| Crystal | Space group | Functional | Remark | Structural energy difference relative to the P3m1 form [meV per atom] |
|---|---|---|---|---|
| Zn2SeTe | P-4m2 | r2SCAN+D4 | doubtful: it includes the strain energy of another functional's geometry | -11.22 |